Zn in place of one Si atom 2.1 Å below the Ru/Si-terminated CsCl-type RuSi(110) surface by r2SCAN+rVV10 on rescaled rev-vdW-DF2 geometries (remark: the same calculation in rev-vdW-DF2 missed its lab check on pure metals) → substitution energy (Zn taken from solid Zn, Si returned to solid Si) 0.98 eV, segregation energy (from the like site 4.2 Å deep, negative if this site is favored) 0.30 eV
H-decorated •Ge≡Ge_3 center in the near-interface region of a HfO2/Ge(001) stack, 0.4 Å into the Ge from interface 1, the upper (001) face of Ge against HfO2 by r²SCAN (remark: one site in one model; a lower structure may be missing; not checked against measurements) → passivation reaction energy (negative if exothermic) exchanging atoms with H2 molecules (Fermi level at mid-gap of Ge) -0.28 eV
adsorbed Rh monomer on TiN(111) precovered with one monolayer of O in the positions of the next N atoms by RPBE (remark: the same calculation in r2SCAN+rVV10 missed its lab check on metal adatoms; an idealized termination) → adsorption energy from the free atom (negative if bound) -1.593 eV
gaseous Ga(C2H5)2(SiH3) by ωB97X-D3(BJ) → dipole moment 1.28 D
the reaction SiH2Cl* → SiHCl* + H* on Sc/Si-terminated ScSi(010) (axes c < a < b) by r2SCAN+rVV10//rev-vdW-DF2 (remark: the same calculation in rev-vdW-DF2 missed its lab check; no saddle, as the path falls straight to the products) → energy of the proposed path's top above the adsorbed reactant 0.10 eV
InGaZnO4 (amorphous, low density, 4.75 g/cm³), In atom (with a share of the trapped electrons; neighbours O at 2.14, 2.16, 2.45 and 2.48 Å; nearest metal In at 2.97 Å; 2.95 Å from the defect) at interstitial H (charge -1; as a hydroxyl; nearest metals Zn at 2.5 Å, In at 2.8 Å, Ga at 2.9 Å, In at 2.9 Å and Ga at 3.5 Å) by r²SCAN (remark: such values missed their lab check, which had only other elements; a learned potential made the glass; it may ionize in a larger cell; metals trap two of the electrons, and in HSE06 such forms are almost never as stable as charge +1; includes a lasting rearrangement of the glass) → quadrupole coupling C_Q of ¹¹⁵In 352 MHz, field-gradient asymmetry η 0.66
clean (101) facet of anatase-phase TiO2, ordered monolayer of the carboxylic acid C13H26O2 (R-COOH → RCOO* + H*, R = dodecyl, H* on a surface anion), 5.17 molecules per nm², 2 per cell by BEEF-vdW on rev-vdW-DF2 geometries (remark: not checked against measurements) → reaction energy per molecule (from the uncoated surface and the gas, negative if favourable) -1.64 eV
monoclinic HfO2 (P21/c), Mn on Hf's site, charge +1, spin 2, about C1 symmetry, nucleus: O with 1 Mn at 1.86 Å and 2 Hf at 2.08 Å, 1.86 Å from the atom with the most spin by HSE (remark: the ground state is unsure) → isotropic ¹⁷O hyperfine coupling a 0.77 MHz, axial ¹⁷O hyperfine coupling b (A∥ = a + 2b) 4.09 MHz, quadrupole coupling eQVzz/h of ¹⁷O -4.95 MHz, field-gradient asymmetry η 0.41, net spin on the atom (in its Voronoi cell) -0.035 electrons, net s spin on the atom (in its PAW sphere) -0.001 electrons
amorphous In-Ga-Zn-O (In:Ga:Zn = 2:2:1), hydroxyl's O at interstitial H (charge +1) by HSE06 ΔSCF on r2SCAN geometries (remark: a learned potential made the glass; without the cell's charged background, about 0.2 eV higher per unit of positive charge; some sites include a lasting rearrangement of the glass) → core-level O 1s binding-energy shift (relative to its element's mean in the defect-free film, mean over the 4 sites where it's bonded to 2 In and 1 Zn) 1.10 eV, core-level O 1s binding-energy shift (relative to its element's mean in the defect-free film, mean over the 3 sites where it's bonded to 3 In) 1.34 eV, core-level O 1s binding-energy shift (relative to its element's mean in the defect-free film, mean over the 5 sites where it's bonded to 1 In and 1 Ga) 1.19 eV, core-level O 1s binding-energy shift (relative to its element's mean in the defect-free film, mean over the 4 sites where it's bonded to 1 In, 1 Ga and 1 Zn) 1.87 eV, core-level O 1s binding-energy shift (relative to its element's mean in the defect-free film, mean over the 3 sites where it's bonded to 1 In and 1 Zn) 1.09 eV
cubic In2O3, fluorine–germanium complex (F(i)–Ge(In)), charge +1, spin 1/2, on the In site with 6 O at a mean 2.18 Å, about C1 symmetry, nucleus: In with 6 O at 2.12 to 2.31 Å, 4.45 Å from the atom with the most spin by PBEsol on HSE06 geometries (remark: a lower, rearranged state exists) → quadrupole coupling eQVzz/h of ¹¹⁵In 167 MHz, net spin on the atom (in its Voronoi cell) 0.005 electrons
β-Si3N4, vacancy–boron complex (V(N)–B(Si)), charge +1, spin 1/2, on the N site with 3 Si at a mean 1.73 Å, about Cs symmetry, nucleus: N with 3 Si at 1.70 to 1.76 Å, 1.7 Å from the atom with the most spin, mean of 2 alike by HSE (remark: this charge is never the stable one) → principal ¹⁴N hyperfine value (smallest in size) 5.07 MHz, principal ¹⁴N hyperfine value (middle in size) 5.14 MHz, principal ¹⁴N hyperfine value (largest in size) 9.48 MHz, core-polarization part of the isotropic ¹⁴N hyperfine coupling -1.19 MHz
gas-phase dissociative ionization e⁻ + AlCl3(NHMe2) → AlCl2(NHMe2)⁺ + Cl + 2 e⁻ by ωB97M-V//ωB97X-D3(BJ) (remark: not checked against measurements) → thermochemical threshold energy at 0 K 11.24 eV